Calculated properties

Crystal  Symmetry  Functional  Formation energy [eV per atom]
TiRuSi2  Pmn21  PET-OMat-S (machine-learned potential)  -0.6